* cobalt (Co) (space group P6$_{3}$/mmc), unsupported (0001) film with a thickness of 0.4 nm, made, 2 monolayers: r2SCAN on rescaled PBEsol geometries (remark: this method missed its lab check on elements' work functions) WF 4.96 eV
* an adlayer of CH3 on N/Ti-terminated TiN(100), 1.07 nm² cell: rev-vdW-DF2 (remark: the surface itself rearranges; a forced packing, past saturation) φ (coverage 11.2 nm⁻²) 5.09 eV, mean Bader partial charge summed over each adsorbate, at 11.2 adsorbates per square nanometer -0.40 e, φ (coverage 12.1 nm⁻²) 4.17 eV, mean Bader partial charge summed over each adsorbate, at 12.1 adsorbates per square nanometer -0.17 e
* molybdenum disilicide (MoSi$_{2}$) (space group I4/mmm), unsupported (001) film with a thickness of 1.17 nm, made, 9-atomic-layer slab, Si-terminated on both sides, unrelaxed spacing of 1.29 Å to the subsurface Mo layer: DFT (r2SCAN) (remark: this method missed its lab check on elements' work functions) WF 4.55 eV
* pseudomorphic Fe film on Ti(0001), 1 ML coverage: r2SCAN+rVV10 (remark: the slab's magnetism may be an artefact) work function (WF) 3.89 eV, minimum interatomic distance between the first monolayer and substrate Ti 2.43 Å, top-layer spin magnetic moment per atom (Hirshfeld, absolute value) 2.69 μ_B, surface-layer d-band centre with respect to the Fermi level -1.01 eV
* bare ruthenium(0001), inhibitor layer of p-toluidine (bound by toluidine → C7H8N* + ½ H2), inhibitor coverage 0.6 nm⁻² (molecules), 1.57 nm² cell: r2SCAN+rVV10 surface work function 4.43 eV
* ruthenium aluminide (RuAl) (space group Pm$\bar{3}$m), unsupported (110) film with a thickness of 1.9 nm, made, 9-atomic-layer slab, ordered O adsorption on the top side at a coverage of 7.9 × 10¹⁴ atoms/cm²: DFT (r2SCAN) (remark: this method missed its lab check on elements' work functions; magnetic here, unlike the bulk, perhaps spuriously) electron work function W, mean of the top and bottom sides 5.29 eV
* an adlayer of SiCl on Mo(111), 1.2 nm² cell: rev-vdW-DF2 φ (coverage 7.5 nm⁻²) 5.43 eV, mean Bader partial charge summed over each adsorbate, at 7.5 adsorbates per square nanometer -0.38 e, φ (coverage 10.0 nm⁻²) 5.65 eV, mean Bader partial charge summed over each adsorbate, at 10.0 adsorbates per square nanometer -0.24 e, φ (coverage 10.8 nm⁻²) 5.50 eV, mean Bader partial charge summed over each adsorbate, at 10.8 adsorbates per square nanometer -0.21 e
* iridium (Ir) (space group Fm$\bar{3}$m), unsupported (111) film with a thickness of 1.78 nm, made, 8 monolayers: DFT (r2SCAN) (remark: this method missed its lab check on elements' work functions) WF 5.53 eV